DFT results

Calculations on an O atom (bonded to 2 In and 2 Ga at 1.89 to 2.21 Å) in amorphous InGaZnO_x (In/Ga/Zn molar ratio 1/4/1) (defect-free, quenched sample 2) with r2SCAN (remark: such values missed their lab check; a learned potential made the glass) yield an oxygen-17 quadrupolar coupling C_Q of 2.04 MHz and an asymmetry parameter η of the electric field gradient tensor of 0.43.

Calculations on an O atom (bonded to 1 In, 1 Ga and 2 Zn; 3.75 Å from the defect) at interstitial H (charge -1; as a hydroxyl; nearest metals Ga at 2.4 Å, Zn at 2.5 Å, Zn at 2.6 Å, Zn at 2.7 Å and Ga at 2.9 Å) in amorphous InGaZnO_x (In/Ga/Zn molar ratio 1/3/6) with r2SCAN (remark: such values missed their lab check; a learned potential made the glass; metals trap two of the electrons, and in HSE06 such forms are almost never as stable as charge +1; includes a lasting rearrangement of the glass) yield an oxygen-17 quadrupolar coupling C_Q of 2.16 MHz and an asymmetry parameter η of the electric field gradient tensor of 0.71.